First-principles data

## RuCoAl4 (R-3m), (11-20) surface, 8.1 Å film
PET-OMat-S (machine-learned potential) results
specific surface energy: 1.42 J/m2

## (11-20) PtSTe surface (P3m1, no. 156), film thickness 3.8 Å
DFT-LDA results
remark: doubtful: it includes the strain energy of another functional's geometry
specific surface energy: 0.84 J/m2

## (001) MnAl12 surface (Im-3, no. 204), film thickness 7.4 Å
DFT (PBEsol) results
specific surface energy: 1.29 J/m2

## ZrTiCoSi2 (I-4m2), (100) surface, 7.6 Å film
PET-OMat-S (machine-learned potential) results
specific surface energy: 1.86 J/m2

## CrAs (Pnma), (100) surface, 5.6 Å film
DFT-LDA results
remark: doubtful: it includes the strain energy of another functional's geometry
specific surface energy: 2.07 J/m2

## (100) LiFeP surface (P4/nmm, no. 129), film thickness 3.6 Å
DFT-LDA results
remark: doubtful: it includes the strain energy of another functional's geometry
specific surface energy: 1.88 J/m2

## HfMoN2 (P-6m2), (11-20) surface, 6.0 Å film
DFT (PBE) results
remark: doubtful: it includes the strain energy of another functional's geometry
specific surface energy: 1.60 J/m2

## zinc-blende AlAs (F-43m), (110) surface, 10.0 Å film
CHGNet 0.3.0 (machine-learned potential) results
specific surface energy: 0.42 J/m2

## InBi (P63/mmc), (10-10) surface, 14.4 Å film
DFT (PBEsol) results
specific surface energy: 0.27 J/m2

## ScInAlN3 (P3m1), (11-20) surface, 7.8 Å film
DFT (PBE) results
remark: doubtful: it includes the strain energy of another functional's geometry
specific surface energy: 2.12 J/m2

## (110) ordered Mg0.5Zn0.5O surface (P4/mmm, no. 123), film thickness 10.5 Å
rigid-ion Morse (force field) results
specific surface energy: 1.05 J/m2

## Nb3CN2 (Amm2), (010) surface, 18.3 Å film
DFT (PBEsol) results
specific surface energy: 3.40 J/m2

## B2NP (R3m), (11-20) surface, 4.4 Å film
PET-OMAD-S (machine-learned potential) results
specific surface energy: 1.15 J/m2

## (110) beta-Zn2V2O7 surface (C2/m, no. 12), film thickness 15.1 Å
PW91 results
remark: doubtful: it includes the strain energy of another functional's geometry
specific surface energy: 0.43 J/m2

## (100) GeSiN2O surface (P2_1, no. 4), film thickness 9.6 Å
DFT (PBE) results
remark: doubtful: it includes the strain energy of another functional's geometry
specific surface energy: 1.62 J/m2

## (101) LuBa2Cu3O6 surface (P4/mmm, no. 123), film thickness 10.9 Å
r2SCAN meta-GGA results
specific surface energy: 1.04 J/m2